Simulation summary

* ordered Sn0.1Si0.9 in I-4m2, no. 119: PBEsol lattice constant a 3.916 Å, lattice constant c 27.82 Å
* MoWTaN3 in P3m1, no. 156, Hf-for-W substitution, on 1 of 4 sublattice sites: PBEsol lattice constant a 2.896 Å, lattice constant c 8.544 Å, mean distance from the doped site to its 6 nearest neighbours 2.220 Å, change in volume per atom 0.988 %
* NbSi2, (0001) film, about 9 Å thick: PBEsol lattice constant a 4.772 Å, lattice constant b 8.265 Å, mean distance to the nearest neighbour 2.562 Å, height between the outermost atoms 6.593 Å
* In7Sb7S7PTe13 in R3, no. 146: r2SCAN+D3(BJ) lattice constant a 10.79 Å, lattice constant c 29.55 Å
* In6P5Sb in P1, no. 1: PBEsol lattice constant a 4.222 Å, lattice constant b 8.471 Å, lattice constant c 9.472 Å
* TiSnBa2O6 in Amm2, no. 38, N-for-O substitution (next to 1 Ti), on 1 of 18 sublattice sites: PBEsol lattice constant a 8.030 Å, lattice constant b 5.787 Å, lattice constant c 5.801 Å, mean distance from the doped site to its nearest neighbour 1.970 Å, change in volume per atom 0.405 %
* Al2Ga2InAs5 in R3m, no. 160: LDA lattice constant a 4.036 Å, lattice constant c 49.55 Å, density 4.866 g/cm³, mean distance to the nearest neighbour 2.450 Å, shortest distance between two atoms 2.417 Å
* Cd5S3Se2 in I-4m2, Ag substituting for Cd (next to 2 S and 2 Se), 20% Ag: r2SCAN lattice constant a 4.197 Å, mean distance from the doped site to its 4 nearest neighbours 2.533 Å, change in volume per atom -2.175 %